DFT results

Calculations on a titanium substitutional on aluminum in Al$_{2}$Ca$_{4}$Si$_{2}$O$_{11}$ in C2 with r²SCAN with HSE06 band edges yield a (0/+) charge transition level above the VBM of 4.25 eV, a (0/+) charge transition level below the CBM of 2.32 eV, a (-/0) charge transition level above the VBM of 5.54 eV, a (-/0) charge transition level below the CBM of 1.02 eV, a (2-/-) charge transition level above the VBM of 6.11 eV and a (2-/-) charge transition level below the CBM of 0.46 eV.

As measured, ZnO (P63mc) has a defect level above the valence band of 180 meV (for N, acceptor, photoluminescence). Calculations on a nitrogen substitutional on oxygen in zinc(II) oxide with HSE yield a (0/+) charge transition level above the VBM of 0.38 eV, a (0/+) charge transition level below the CBM of 2.15 eV, a (-/0) charge transition level above the VBM of 1.38 eV and a (-/0) charge transition level below the CBM of 1.14 eV.

Calculations on a (0001)-oriented surface of La$_{5}$Sb$_{3}$ in P6$_{3}$/mcm (half a plane of La termination above La$_{3}$Sb$_{3}$) with r²SCAN+rVV10 yield an outward displacement of the outermost La atoms relative to the slab centre of -0.07 angstrom.

With RPA+ on r²SCAN's orbitals, we obtain for migration of the zirconium vacancy in monoclinic zirconium oxide (4- charge state) (remark: not checked against measurements) a barrier height for a single migration step of 3.44 Å (second-shortest distance) of 2.90 eV.

Calculations on a vacancy on the calcium sublattice in calcia with HSE yield a (+/2+) charge transition level above the VBM of 0.44 eV, a (+/2+) charge transition level below the CBM of 4.88 eV, a (-/+) charge transition level above the VBM of 0.51 eV, a (-/+) charge transition level below the CBM of 4.80 eV, a (2-/-) charge transition level above the VBM of 0.90 eV and a (2-/-) charge transition level below the CBM of 4.41 eV.

Calculations on a fluorine substitutional on oxygen in pyrochlore yttrium digermanate in Fd$\bar{3}$m (on the 48f position with (x, y, z) = (0.42, 0.12, 0.12)) with r²SCAN with HSE06 band edges (remark: further charges may be stable) yield a number of singly occupied orbitals in the +1 charge state of 0.00 and a number of singly occupied orbitals in the 0 charge state of 1.

With r²SCAN, we obtain for a dilute solid solution of tantalum in Rh$_{2}$ThGe$_{2}$ in I4/mmm (remark: it replaces Rh; with a chemical potential of -0.97 eV for the replaced atom) a dissolution energy from the elemental solute of 0.43 eV.

With r²SCAN, we obtain for the (110) surface of Sr2Ag2Sn in C2/c (ending in Ag over Sr) a work function of 3.32 eV.

Calculations on a randomly substituted solid solution of Mo$_{0.5}$Nb$_{0.5}$ in Im$\bar{3}$m with r²SCAN yield a heat of formation of -0.09 eV per atom.

With r²SCAN, we obtain for the (113) surface of Tb<sub>2</sub>CoGa<sub>8</sub> in P4/mmm (2 Ga termination above TbGa) a work function of 4.13 eV.

Calculations on a randomly substituted solid solution of Ca$_{2.25}$Sr$_{0.75}$SiO in Pnma with r²SCAN+rVV10 yield an E$_{mix}$ of 16.8 meV per atom, an interaction parameter Ω of 0.150 eV per shared site, a calculated density of 3.05 g/cc and an excess volume relative to Vegard's law of 0.3 %.

With r²SCAN, we obtain for a (001)-oriented surface of Zn$_{3}$Rb$_{2}$S$_{4}$ in Ibam (half a plane of Rb termination above 2 S) a surface energy γ of 0.31 J/m2.

With r²SCAN with HSE06 band edges, we obtain for a fluorine substitutional on oxygen in feldspar-type Ga$_{2}$SrSi$_{2}$O$_{8}$ (on the 8f position with (x, y, z) = (0.14, 0.46, 0.39)) a (-/+) charge transition level above the VBM of 4.46 eV and a (-/+) charge transition level below the CBM of 1.40 eV.

Calculations on PtTe in R$\bar{3}$m with r²SCAN+rVV10 yield a relaxation strain of the exfoliated layer of -1.1 %, an interlayer distance in the bulk crystal of 6.74 angstrom and a shortest interlayer contact of 3.61 angstrom.

With r²SCAN, we obtain for the (110) surface of AgGeNbO5 in C2/c (ending in O over AgGeO) an isotropic surface stress f (tensile positive) of -1.1 N/m.

Calculations on a (100)-oriented surface of ZnCdMg$_{30}$O$_{32}$ in P4/mmm (Mg$_{8}$O$_{8}$ termination above Mg$_{8}$O$_{8}$ and Mg$_{8}$O$_{8}$, from the bulk band edges) with HSE yield an ionization potential of 5.46 eV.